gaseous NbF4(NHMe), name: tetrafluoro(methylamido)niobium
functional: r2SCAN-D4//ωB97X-D3(BJ)
remark: not checked against measurements
vertical ionization energy: 10.07 eV
vertical electron affinity: 0.80 eV
adiabatic electron affinity: 1.34 eV
anion vertical detachment energy: 1.76 eV

amorphous InGaO_x (In/Ga = 1/1), O atom (neighbours In at 2.17 Å (which has 5 O), In at 2.18 Å (4 O), In at 2.25 Å (6 O), In at 2.51 Å (6 O); 2.57 Å from the defect) at an O vacancy holding one H (charge +1; as H on metal; the missing O was bonded to 3 In; nearest metals In at 2.0 Å, In at 2.1 Å, In at 2.5 Å, Ga at 3.2 Å and In at 3.5 Å)
functional: r2SCAN ΔSCF
remark: not checked against measurements; a learned potential made the glass; without the cell's charged background, about 0.2 eV higher per unit of positive charge
core-level O 1s binding-energy shift (relative to its element's mean in the defect-free film): 0.06 eV

reaction Co(iPr-dad)2(g) + 2 SiH4(g) → CoSi2(s) + 4 CH3CHCH2(g) + 4 HCN(g) + 6 H2(g), iPr-dad: 1,4-diisopropyl-1,4-diazabutadiene
functional: rev-vdW-DF2
remark: this method missed its lab check, putting depositions too far uphill
electronic reaction energy: 6.35 eV
reaction free energy with each gas at 1 bar (200 °C): -2.81 eV
reaction free energy with each gas at 1 bar (300 °C): -4.47 eV
reaction free energy with each gas at 1 bar (400 °C): -6.14 eV

one Al atom on free-standing graphene with a single C vacancy, at 4% biaxial tension
functional: rev-vdW-DF2 on r2SCAN+rVV10 geometries
remark: not checked against measurements; leaving the opening costs more
barrier to pass through the sheet from where it lands: 0.09 eV